Computed values

Q: What does r2SCAN-D4/SMD//B3LYP-D4 give for aqueous cleavage of the Hf-O bond in Hf(OH)₃-OZr(OH)₃ (cluster model of doped or mixed HfO₂) by HF₂⁻ (with 3 extra explicit water molecules and 1 M etchant, route where the new group first attaches to the metal) (remark: this method missed its lab check; includes the metal's uptake of water; the metal may hold too few waters; forms with a further bridge, which can be much lower, were left out)?
A: The ΔG of the product complex vs. separated reactants (25 °C) is -149.6 kJ mol⁻¹.